First-principles data

Calculations on S_O in rhombohedral Ga1 In1 O4 Zn1 (space group R3m, No. 160) (ordered cell, site: O (nearest neighbors 1 Ga, 3 Zn), charge state: 0) with HSE (remark: its small supercell probably lowers the symmetry) yield an on-site force constant of S along the softest direction of 13.3 eV/Å², an on-site IFC of S (intermediate axis) of 14.7 eV/Å² and an on-site IFC of S (stiffest axis) of 14.8 eV/Å².
Calculations on RbAu3Ga2 (space group Pnma) (r2SCAN structure, axes b < c < a) with r2SCAN + SOC yield a specific Sharvin conductance, (111) plane of 0.257 ×10¹⁵ S/m².
Calculations on an O atom (bonded to 3 In and 1 Ga; 2.09 Å from the defect) at interstitial H (charge -1; as a hydroxyl; nearest metals In at 2.4 Å, In at 2.5 Å, In at 2.6 Å, Ga at 2.8 Å and In at 3.1 Å) in amorphous ternary oxide containing indium and gallium in a mole ratio of 2 to 1 with LAK on r2SCAN geometries (remark: such values missed their lab check; a learned potential made the glass; the structure isn't a minimum in HSE06; it may ionize in a larger cell; metals trap two of the electrons, and in HSE06 such forms are almost never as stable as charge +1) yield a ¹⁷O QCC (C_Q) of 3.30 MHz.
With GGA-PBEsol, we obtain for zinc blende AlN with B on 20.8% of the cation sites (stress-free, one quasi-random Al38B10N48 cell) (remark: not checked against measurements) an E − E_wz of 49.2 meV per formula unit.
With GGA-PBEsol, we obtain for an isolated W adatom on W(110) with 0.25 ML of Ga substituted into the surface layer (remark: not checked against measurements; the added element's arrangement is assumed) a lowest hopping diffusion barrier of 1.641 eV and an adatom–substrate atom exchange barrier of 1.630 eV.
Calculations on an O atom (bonded to Mo; one of 2 alike) of intact adsorbed MoO2Cl2 on Si(100)-(2×1), with one OH and one H on each dimer, and every OH on the same side of the row (coverage 0.85 per nm²) with r2SCAN ΔSCF on r2SCAN+rVV10 geometries (remark: not checked against measurements; at best metastable, as a reacted form is lower; less sure, as electrons probably drifted into a level that the hole pulls down) yield an E_B(O 1s) − E_B(O 1s, O bonded to Mo in MoO2Cl2 gas) of -3.21 eV and an O 1s core-level shift minus its initial-state part, relative to O bonded to Mo in gas-phase MoO2Cl2 of -2.59 eV.
With a collision-limit estimate on ωB97M(2)//PBE0-D3(BJ), we obtain for the gas-phase reaction MoCl5(hmds) → MoCl5 + hmds (hmds: bis(trimethylsilyl)amido) (remark: not checked against measurements; far from the other functionals) a log10 of an upper bound on the high-pressure rate constant in s⁻¹ at 200 °C of 1.8, a log10 of an upper bound on the high-pressure rate constant in s⁻¹ at 300 °C of 5.2 and a log10 of an upper bound on the high-pressure rate constant in s⁻¹ at 400 °C of 7.7.
With LAK on r2SCAN geometries, we obtain for ZnO (hexagonal, P63mc) with 6.25% Mo occupancy on the Zn site (2.6×10²¹ cm⁻³) (neutral dopants on a regular lattice, r2SCAN cell of the dopant-free crystal, SOC off) (remark: the same calculation in HSE06 missed its lab check) a computed carrier-induced bandgap shift at matched electron density (undoped host, uniform neutralising background) of -0.026 eV, an increase in the optical gap ΔE_g,opt (undoped host, equal electron density in jellium) of 1.948 eV, an optical mass of the pristine host at the same free-electron density with compensating jellium of 0.579 m_0 and an unscreened plasma energy ħω_p of the undoped host at the same electron density in jellium of 2.51 eV.
Calculations on Ti_i in β-Si3N4 (overall spin moment 2 μB when the defect charge is 0, 1 μB when it is -1, metastable arrangement when it is 0) with r²SCAN (remark: one charge is never the lowest (negative U); such energies were too low in their lab check) yield a vertical transition energy for radiative electron capture, initial charge state 0 of 1.20 eV, a vertical absorption energy for exciting an electron from the defect at charge -1 to the conduction band of 2.99 eV, a vertical optical emission energy, defect to valence band, charge -1 before capture of 2.00 eV and a vertical optical transition energy for hole ionization at q = 0 of 3.79 eV.
With ωB97M-V//ωB97X-D3(BJ), we obtain for gaseous ScCl(OiPr) (name: chloro(isopropoxo)scandium) (remark: not checked against measurements) an adiabatic ionisation potential (AIP) of 6.23 eV.
With HSE06 ΔSCF on r2SCAN geometries, we obtain for an O atom (neighbours In at 2.09 Å (which has 4 O), In at 2.12 Å (5 O), In at 2.20 Å (7 O), In at 2.54 Å (5 O); 2.68 Å from the defect) at interstitial H (charge -1; as H on metal; nearest metals In at 1.9 Å, In at 1.9 Å, In at 2.7 Å, In at 2.7 Å and In at 3.4 Å) in amorphous In2O3 (remark: not checked against measurements; a learned potential made the glass; usually not the lowest form at this charge; includes a lasting rearrangement of the glass; without the cell's charged background, about 0.2 eV higher per unit of positive charge) an O 1s core-level binding energy shift relative to the O average in the defect-free film of -0.03 eV.
Calculations on the reaction SiH2Cl2* → SiH2Cl* + Cl* on Co/Si-terminated CoSi(100) precovered with 8.5 Cl per nm² (lateral cell area: 1.17 nm²) with r2SCAN+rVV10//rev-vdW-DF2 (remark: the same calculation in rev-vdW-DF2 missed its lab check on clean surfaces' barriers; the layer rearranges into a higher form than its reference, and a lower one may exist; the slab's lower magnetic state isn't used; it binds differently on the clean surface) yield a ΔE_a,app (covered − clean), with gas-phase reference states of 3.61 eV.